Computed values

α-quartz SiO2 (space group #154), Vac_{Si}-P_{Si} complex, charge 0, spin 1/2, about C1 symmetry, nucleus: O with 1 O at 1.33 Å, part of the defect and with the most spin / DD-PBE0 on HSE06 geometries / ¹⁷O isotropic hyperfine coupling constant -63.7 MHz / ¹⁷O anisotropic HFCC A_aniso (A∥ = A_iso + 2A_aniso) -128 MHz / oxygen-17 quadrupole coupling constant (QCC) 20.8 MHz / net spin within the atom's Voronoi cell 0.766 electrons